First-principles data

clean TiN(100) after substituting O for N at 2.8 nm⁻², recoil ejection of TiO from the surface, kick along the outward normal to the group TiO as a whole with ligands that it shared with its neighbours, which has 3 Ti-N, 1 Ti-O and 4 O-Ti bonds to the surface and whose Ti lies 0.22 Å below the highest atom, 0.71 nm² cell at 0 K, one trajectory after a recoil of 11.07 eV by r2SCAN molecular dynamics → kinetic energy of TiO along the surface normal at t = 103.59 fs 1.32 eV, kinetic energy of TiO along the surface normal at t = 128.36 fs 1.10 eV